{"formula": "Th3CN2", "sg": "P-3m1, No. 164", "xc": "r²SCAN", "bulk elastic modulus [GPa]": 172}